With r2SCAN, we obtain for an O atom (bonded to 4 Zn; to 5 Zn without the defect; 2.78 Å from the defect) at interstitial H (charge -1; as a hydroxyl; nearest metals Ga at 2.4 Å, Zn at 2.5 Å, Ga at 2.7 Å, In at 2.9 Å and Zn at 3.0 Å) in low-density a-InGaZnO₄ (ρ = 5.53 g/cm³) (remark: such values missed their lab check; a learned potential made the glass; metals trap two of the electrons, and in HSE06 such forms are almost never as stable as charge +1; includes a lasting rearrangement of the glass) a quadrupole coupling C_Q of ¹⁷O of -2.78 MHz and a field-gradient asymmetry η of 0.38. Calculations on an O atom (bonded to 2 In, 1 Ga and 1 Zn; 2.86 Å from the defect) at an O vacancy holding two H (charge 0; as two H on metals; the missing O was bonded to 2 In and 1 Zn; nearest metals In at 2.1 Å, In at 2.1 Å, Zn at 2.2 Å, In at 3.2 Å and Zn at 3.2 Å) in amorphous multicomponent oxide with In, Ga and Zn cations in a mole ratio of 5:1:3 with LAK on r²SCAN geometries (remark: such values missed their lab check; a learned potential made the glass) yield a quadrupole coupling C_Q of ¹⁷O of -1.31 MHz. Calculations on an O atom (bonded to 2 In and 1 Zn at 2.01 to 2.24 Å) in amorphous In-Zn-O with In:Zn = 1:1 (non-defective cell, melt-quench realization 2) with HSE06 on r²SCAN geometries (remark: such values missed their lab check; a learned potential made the glass; the sign means little, as η is near 1) yield a quadrupole coupling C_Q of ¹⁷O of 3.52 MHz. Calculations on an O atom (bonded to 4 In; 3.54 Å from the defect) at an O vacancy (charge 0; the missing O was bonded to 4 In; nearest metals In at 1.9 Å, In at 2.1 Å, In at 2.3 Å, In at 3.0 Å and Ga at 3.2 Å) in amorphous In-Ga oxide (In:Ga = 3:1) with r2SCAN (remark: such values missed their lab check; a learned potential made the glass; it may ionize in a larger cell) yield a quadrupole coupling C_Q of ¹⁷O of 1.76 MHz and a field-gradient asymmetry η of 0.41. Calculations on an O atom (bonded to 1 In and 2 Ga at 1.83 to 2.13 Å) in amorphous multicomponent oxide with In, Ga and Zn cations in a mole ratio of 1:2:1 (non-defective cell, melt-quench realization 3) with LAK on r²SCAN geometries (remark: such values missed their lab check; a learned potential made the glass) yield a quadrupole coupling C_Q of ¹⁷O of 3.21 MHz. With LAK on r²SCAN geometries, we obtain for an O atom (bonded to 3 In; 3.16 Å from the defect) at interstitial H (charge -1; as H on metal; nearest metals In at 1.9 Å, In at 2.2 Å, In at 2.5 Å, In at 3.4 Å and In at 3.6 Å) in amorphous multicomponent oxide with In, Ga and Zn cations in a mole ratio of 10:1:1 (remark: such values missed their lab check; a learned potential made the glass; usually not the lowest form at this charge; includes a lasting rearrangement of the glass) a quadrupole coupling C_Q of ¹⁷O of 4.07 MHz. With r2SCAN, we obtain for an O atom (bonded to 3 In; 3.24 Å from the defect) at an O vacancy holding two H (charge 0; as two H on metals; the missing O was bonded to 4 In; nearest metals In at 2.0 Å, In at 2.1 Å, In at 2.9 Å, In at 3.2 Å and In at 3.6 Å) in a-In₂O₃ (remark: such values missed their lab check; a learned potential made the glass; the structure isn't a minimum in HSE06) a quadrupole coupling C_Q of ¹⁷O of 5.71 MHz and a field-gradient asymmetry η of 0.57. Calculations on an O atom (bonded to 3 In and 1 Zn at 1.93 to 2.36 Å) in amorphous multicomponent oxide with In, Ga and Zn cations in a mole ratio of 3:1:2 (non-defective cell, melt-quench realization 7) with r²SCAN with semicore states (remark: such values missed their lab check; a learned potential made the glass) yield a quadrupole coupling C_Q of ¹⁷O of 3.31 MHz. With LAK on r²SCAN geometries, we obtain for an O atom (bonded to 2 Ga and 1 Zn at 1.82 to 2.08 Å) in amorphous multicomponent oxide with In, Ga and Zn cations in a mole ratio of 1:3:2 (non-defective cell, melt-quench realization 1) (remark: such values missed their lab check; a learned potential made the glass) a quadrupole coupling C_Q of ¹⁷O of 4.31 MHz. Calculations on an O atom (bonded to 4 In; 3.75 Å from the defect) at an O vacancy holding one H (charge -1; as H on metal; the missing O was bonded to 3 In; nearest metals In at 1.8 Å, In at 2.0 Å, In at 2.5 Å, Zn at 2.6 Å and In at 3.6 Å) in amorphous multicomponent oxide with In, Ga and Zn cations in a mole ratio of 3:1:1 with r2SCAN (remark: such values missed their lab check; a learned potential made the glass; metals trap two of the electrons, and in HSE06 such forms are almost never as stable as charge +1) yield a quadrupole coupling C_Q of ¹⁷O of -1.30 MHz and a field-gradient asymmetry η of 0.66. Calculations on an O atom (bonded to 1 In, 1 Ga and 1 Zn at 1.82 to 2.08 Å) in amorphous multicomponent oxide with In, Ga and Zn cations in a mole ratio of 1:1:4 (non-defective cell, melt-quench realization 4) with LAK on r²SCAN geometries (remark: such values missed their lab check; a learned potential made the glass) yield a quadrupole coupling C_Q of ¹⁷O of 4.75 MHz. With LAK on r²SCAN geometries, we obtain for an O atom (bonded to 2 In and 2 Zn at 1.98 to 2.21 Å) in amorphous In-Zn oxide (In:Zn = 1:3) (defect-free, quenched sample 2) (remark: such values missed their lab check; a learned potential made the glass) a quadrupole coupling C_Q of ¹⁷O of 1.35 MHz. Calculations on an O atom (bonded to 2 Ga and 1 Zn; 2.36 Å from the defect) at an O vacancy holding one H (charge -1; as H on metal; the missing O was bonded to 3 Ga; nearest metals Ga at 1.5 Å, Ga at 1.6 Å, Ga at 2.1 Å, Ga at 2.7 Å and Ga at 3.4 Å) in amorphous multicomponent oxide with In, Ga and Zn cations in a mole ratio of 1:4:1 with LAK on r²SCAN geometries (remark: such values missed their lab check; a learned potential made the glass; metals trap two of the electrons, and in HSE06 such forms are almost never as stable as charge +1) yield a quadrupole coupling C_Q of ¹⁷O of 4.66 MHz. With r2SCAN, we obtain for an O atom (neighbours Zn at 1.94 Å (which has 4 O), Zn at 1.95 Å (4 O), In at 2.02 Å (3 O); 2.99 Å from the defect) at an O vacancy holding one H (charge -1; as H on metal; the missing O was bonded to 3 In and 1 Ga; nearest metals In at 2.2 Å, In at 2.2 Å, Ga at 2.6 Å, In at 2.9 Å and In at 3.0 Å) in amorphous multicomponent oxide with In, Ga and Zn cations in a mole ratio of 4:1:1 (remark: such values missed their lab check; a learned potential made the glass; metals trap two of the electrons, and in HSE06 such forms are almost never as stable as charge +1; includes a lasting rearrangement of the glass; the sign means little, as η is near 1) a quadrupole coupling C_Q of ¹⁷O of 4.09 MHz and a field-gradient asymmetry η of 0.95. With HSE06 on r²SCAN geometries, we obtain for an O atom (bonded to 3 In; 2.50 Å from the defect) at an O vacancy holding one H (charge -1; as H on metal; the missing O was bonded to 1 In, 1 Ga and 1 Zn; nearest metals Ga at 1.4 Å, In at 1.8 Å, Zn at 2.2 Å, In at 3.2 Å and Zn at 3.3 Å) in amorphous In-Ga-Zn oxide (In:Ga:Zn = 4:2:3) (remark: such values missed their lab check; a learned potential made the glass; it may ionize in a larger cell; metals trap two of the electrons, and in HSE06 such forms are almost never as stable as charge +1) a quadrupole coupling C_Q of ¹⁷O of 6.58 MHz. With LAK on r²SCAN geometries, we obtain for an O atom (bonded to 3 In and 1 Zn; 2.73 Å from the defect) at interstitial H (charge +1; as a hydroxyl; nearest metals In at 2.6 Å, In at 2.7 Å, In at 2.9 Å, In at 3.0 Å and In at 3.2 Å) in amorphous In-Zn-O with In:Zn = 5:1 (remark: such values missed their lab check; a learned potential made the glass) a quadrupole coupling C_Q of ¹⁷O of -2.55 MHz. With HSE06 on r²SCAN geometries, we obtain for an O atom (bonded to 1 In, 1 Ga and 1 Zn at 1.84 to 2.14 Å) in amorphous multicomponent oxide with In, Ga and Zn cations in a mole ratio of 2:2:1 (non-defective cell, melt-quench realization 5) (remark: such values missed their lab check; a learned potential made the glass) a quadrupole coupling C_Q of ¹⁷O of 4.16 MHz. With r2SCAN, we obtain for an O atom (bonded to 2 In and 2 Zn; 2.76 Å from the defect) at interstitial H (charge +1; as a hydroxyl; nearest metals Zn at 2.3 Å, Zn at 2.4 Å, Ga at 2.5 Å, In at 2.9 Å and In at 2.9 Å) in amorphous multicomponent oxide with In, Ga and Zn cations in a mole ratio of 2:1:3 (remark: such values missed their lab check; a learned potential made the glass) a quadrupole coupling C_Q of ¹⁷O of -3.05 MHz and a field-gradient asymmetry η of 0.58. With LAK on r²SCAN geometries, we obtain for an O atom (bonded to 2 In and 2 Zn; 2.91 Å from the defect) at an O vacancy (charge +2; the missing O was bonded to 3 In; nearest metals In at 2.5 Å, In at 2.5 Å, In at 2.5 Å, In at 3.3 Å and Zn at 3.4 Å) in amorphous In-Ga-Zn oxide (In:Ga:Zn = 2:1:2) (remark: such values missed their lab check; a learned potential made the glass; includes a lasting rearrangement of the glass) a quadrupole coupling C_Q of ¹⁷O of -1.58 MHz. With HSE06 on r²SCAN geometries, we obtain for an O atom (of a hydroxyl; neighbours Ga at 1.98 Å (which has 4 O), Zn at 2.07 Å (5 O), Zn at 2.10 Å (4 O); H at 0.975 Å; 0.97 Å from the defect) at interstitial H (charge -1; as a hydroxyl; nearest metals Ga at 2.4 Å, Zn at 2.5 Å, Zn at 2.6 Å, Zn at 2.7 Å and Ga at 2.9 Å) in amorphous In-Ga-Zn oxide (In:Ga:Zn = 1:3:6) (remark: such values missed their lab check; a learned potential made the glass; metals trap two of the electrons, and in HSE06 such forms are almost never as stable as charge +1; includes a lasting rearrangement of the glass) a quadrupole coupling C_Q of ¹⁷O of -5.70 MHz and a field-gradient asymmetry η of 0.04. Calculations on an O atom (bonded to 3 Ga at 1.86 to 1.95 Å) (the 2nd highest in coupling of 3 such) in a-Ga₂O₃ (non-defective cell, melt-quench realization 1) with LAK on r²SCAN geometries (remark: such values missed their lab check; a learned potential made the glass) yield a quadrupole coupling C_Q of ¹⁷O of 5.49 MHz. With LAK on r²SCAN geometries, we obtain for an O atom (bonded to 2 In and 2 Zn; to 1 In and 3 Zn without the defect; 2.27 Å from the defect) at an O vacancy (charge +2; the missing O was bonded to 4 In; nearest metals In at 2.1 Å, In at 2.2 Å, In at 2.4 Å, In at 2.8 Å and Zn at 3.0 Å) in amorphous In-Zn-O with In:Zn = 1:2 (remark: such values missed their lab check; a learned potential made the glass; includes a lasting rearrangement of the glass) a quadrupole coupling C_Q of ¹⁷O of 2.77 MHz. With HSE06 on r²SCAN geometries, we obtain for an O atom (bonded to 2 In and 2 Zn; 3.13 Å from the defect) at an O vacancy holding one H (charge -1; as H on metal; the missing O was bonded to 3 In and 1 Zn; nearest metals Zn at 1.9 Å, In at 2.2 Å, In at 2.6 Å, In at 3.1 Å and Zn at 3.7 Å) in amorphous multicomponent oxide with In, Ga and Zn cations in a mole ratio of 1:1:2 (remark: such values missed their lab check; a learned potential made the glass; metals trap two of the electrons, and in HSE06 such forms are almost never as stable as charge +1; includes a lasting rearrangement of the glass) a quadrupole coupling C_Q of ¹⁷O of -2.28 MHz. Calculations on an O atom (bonded to 1 In and 2 Ga; to 2 In and 2 Ga without the defect; 2.34 Å from the defect) at an O vacancy holding two H (charge +2; as one H on metal and a hydroxyl; the missing O was bonded to 1 In and 2 Ga; nearest metals Ga at 1.6 Å, In at 2.1 Å, Ga at 2.7 Å, Ga at 3.0 Å and In at 3.2 Å) in amorphous In-Ga oxide (In:Ga = 1:1) with LAK on r²SCAN geometries (remark: such values missed their lab check; a learned potential made the glass) yield a quadrupole coupling C_Q of ¹⁷O of 3.80 MHz. With r2SCAN, we obtain for an O atom (bonded to 3 Ga at 1.85 to 1.97 Å) (the lower in coupling of 2 such) in amorphous Ga-Zn oxide (Ga:Zn = 5:1) (defect-free, quenched sample 2) (remark: such values missed their lab check; a learned potential made the glass) a quadrupole coupling C_Q of ¹⁷O of 5.74 MHz and a field-gradient asymmetry η of 0.26.